r²SCAN-L gives CuAu₂InSb₂ (space group P4̄m2, No. 115) a heat of formation of 0.1 eV/atom.
LDA gives ordered In₁.₅Ga₀.₅Te₅ (space group Cm, No. 8) (remark: doubtful: it includes the strain energy of another functional's geometry) a heat of formation of -0.2 eV/atom.
SG4 predicts that Al₅As₂Bi₃ (space group R3m, No. 160) has a heat of formation of 0.0 eV/atom.
PET-MAD-S 1.6 (machine-learned potential) predicts that In₄LaY (space group F4̄3m, No. 216) has a heat of formation of -0.6 eV/atom.
In the lab, MgWO4 (P2/c) shows a formation enthalpy of -345.2 kcal/mol, or -2.495 eV/atom (298 K). PBEsol predicts that MgWO₄ (space group P2₁/c, No. 14) (remark: doubtful: two programs disagree under PBEsol) has a heat of formation of -2.4 eV/atom.
PBEsol predicts that Pt₅Pd (space group Cmmm, No. 65) has a heat of formation of 0.0 eV/atom.
r²SCAN+rVV10 predicts that ordered Sn₀.₂₅Ge₁.₇₅Pb (space group P3m1, No. 156) has a heat of formation of 0.3 eV/atom.
RPA@PBEsol gives CrAl (space group Cmcm, No. 63) (remark: doubtful: it includes the strain energy of another functional's geometry) a heat of formation of 0.1 eV/atom.
r2SCAN predicts that Li2Be2PAs (space group P-6m2) has a heat of formation of -0.6 eV/atom.
r²SCAN+D3(BJ) predicts that Cs₂ScAlTe₄ (space group C2, No. 5) has a heat of formation of -1.2 eV/atom.
LDA predicts that ZnCd₅Se₆ (space group C2, No. 5) (remark: doubtful: it includes the strain energy of another functional's geometry) has a heat of formation of -0.4 eV/atom.
HSE06 gives RhCu₅ (space group R32, No. 155) (remark: doubtful: it includes the strain energy of another functional's geometry) a heat of formation of 0.0 eV/atom.
OFR2 gives MnCoRuSn (space group Pmmm, No. 47) a heat of formation of 0.0 eV/atom.
BEEF-vdW predicts that Ni5AlAs (space group P4/mmm) has a heat of formation of -0.4 eV/atom.
HSE06 predicts that Ti3MoAl2 (space group P4/mmm) (remark: doubtful: it includes the strain energy of another functional's geometry) has a heat of formation of -0.4 eV/atom.
MS-B86bl predicts that Mg₈Ir₂MnCu (space group P422, No. 89) (remark: not the ground state) has a heat of formation of -0.2 eV/atom.
PBEsol gives Li3Mg2BiO6 (space group C2/m) a heat of formation of -2.0 eV/atom.
HSE06 gives BaLaPt₄ (space group F4̄3m, No. 216) (remark: doubtful: it includes the strain energy of another functional's geometry) a heat of formation of -1.0 eV/atom.
optB86b-vdW gives Sb2STeSe (space group P2/m) (remark: doubtful: it includes the strain energy of another functional's geometry) a heat of formation of -0.3 eV/atom.
r2SCAN predicts that LiSeSbS (space group Pm) has a heat of formation of -0.7 eV/atom.
LDA gives Sc2HfInC (space group P4/mmm) a heat of formation of -0.7 eV/atom.
r²SCAN+D3(BJ) predicts that Na₂BaSrAs₂ (space group P4̄m2, No. 115) has a heat of formation of -1.0 eV/atom.
PBEsol gives Sr₂Al₇GaS₁₄ (space group P1, No. 1) a heat of formation of -1.2 eV/atom.
PBEsol gives HfWZn₄ (space group F4̄3m, No. 216) a heat of formation of -0.1 eV/atom.
SCAN gives CaAgSI (space group R3̄m, No. 166) (remark: doubtful: it includes the strain energy of another functional's geometry) a heat of formation of -1.4 eV/atom.
r2SCAN gives GaAl₃N₃Sb (space group Cm, No. 8) a heat of formation of -0.6 eV/atom.
LDA predicts that MgAl₂B₆ (space group P6/mmm, No. 191) (remark: doubtful: it includes the strain energy of another functional's geometry) has a heat of formation of -0.1 eV/atom.
PBEsol gives RbCaH2F (space group P4/mmm) a heat of formation of -1.4 eV/atom.
PBEsol predicts that Al₂GaPO₇ (space group Cm, No. 8) has a heat of formation of -2.6 eV/atom.
TM gives NaAgHgGeSSe₃ (space group P1, No. 1) (remark: doubtful: it includes the strain energy of another functional's geometry) a heat of formation of -0.4 eV/atom.
r2SCAN predicts that PdAu₂In (space group I4̄m2, No. 119) has a heat of formation of -0.3 eV/atom.
LDA predicts that GeSn5C2 (space group P3m1) has a heat of formation of 0.7 eV/atom.